r2SCAN+U gives inverse spinel Fe2NiO4 (space group P4_122) (species: H2) an energy released on H2 uptake of 0.70 eV per molecule and a gravimetric H2 uptake in the first step of 0.86 %.